Simulation summary

| crystal | case | functional | a_iso(¹¹B) [MHz] | ¹¹B anisotropic hyperfine constant b (A∥ = a + 2b) [MHz] | boron-11 quadrupole coupling constant (QCC) [MHz] | local spin population from Voronoi analysis [electrons] |
|---|---|---|---|---|---|---|
| c-BN | boron–nitrogen divacancy, charge -1, spin 1/2, about Cs symmetry, nucleus: B with 4 N at 1.47 to 1.59 Å, 3.05 Å from the atom with the most spin, mean of 2 alike | DD-PBE0 on HSE06 geometries | -3.71 | 0.76 | -1.29 | -0.002 |